Computed values

crystal; system; functional; remark; isotropic hyperfine coupling constant of ¹⁷⁷Hf [MHz]; b(¹⁷⁷Hf) in A∥ = a + 2b [MHz]
m-hafnium oxide; point defect B_Hf, charge +1, spin 1, about C1 symmetry, nucleus: Hf with 7 O at 2.03 to 2.20 Å, 4.39 Å from the atom with the most spin; DD-PBE0 on HSE06 geometries; "a lower, rearranged state exists; the isotropic part lacks core polarization"; -11.6; -0.37